DFT results

half-Heusler ScNiSb by derived from the RPA on a second structure type (on r²SCAN's orbitals) → absolute RPA energy difference relative to the ZrBeSi-type structure 252 meV per atom